Calculated properties

monoclinic SrY<sub>4</sub>Ge<sub>3</sub>Si<sub>2</sub>O<sub>17</sub> [No. 11] by derived from first-order quasi-harmonic phonons in HSE06 (with r2SCAN's k-mesh correction) => thermal expansion mismatch (HSE06 mean α<sub>L</sub> over 300–1000 K vs. 5 × 10⁻⁶/K) 0.6 10⁻⁶/K